Calculated properties

DFT (r2SCAN) predicts that RbAsP2O7 (space group C2) has a shear modulus of 12 GPa and a Young's modulus (Y) of 33 GPa. DFT (r2SCAN) gives RuSb2O6 (space group P42/mnm) a shear modulus of 86 GPa and a Young's modulus (Y) of 225 GPa. r2SCAN+rVV10 predicts that K2ZnSnTe4 (space group I-42m) has a shear modulus of 14 GPa and a Young's modulus (Y) of 35 GPa. DFT (r2SCAN) gives Tm5As2S4 (space group P2/m) a shear modulus of 52 GPa and a Young's modulus (Y) of 126 GPa. DFT (PBEsol) predicts that lithium orthomolybdate (space group Fd-3m) has a shear modulus of 37 GPa and a Young's modulus (Y) of 95 GPa. r2SCAN+U predicts that gurimite (barium orthovanadate) has a shear modulus of 35 GPa and a Young's modulus (Y) of 92 GPa. DFT (r2SCAN) predicts that CuFeTeSe (space group Pmm2) has a shear modulus of 19 GPa and a Young's modulus (Y) of 51 GPa. DFT (r2SCAN) predicts that K4TeO5 (space group I4) has a shear modulus of 15 GPa and a Young's modulus (Y) of 39 GPa. DFT (r2SCAN) gives Na2ScInS4 (space group R-3m) a shear modulus of 36 GPa and a Young's modulus (Y) of 88 GPa. r2SCAN+rVV10 predicts that SiI2 (space group P-3m1) has a shear modulus of 12 GPa and a Young's modulus (Y) of 29 GPa. r2SCAN+rVV10 gives Ga3OCl4 (space group P-1) a shear modulus of 10 GPa and a Young's modulus (Y) of 25 GPa. DFT (PBEsol) predicts that TiNbN (space group P4/mmm) has a shear modulus of 59 GPa and a Young's modulus (Y) of 163 GPa.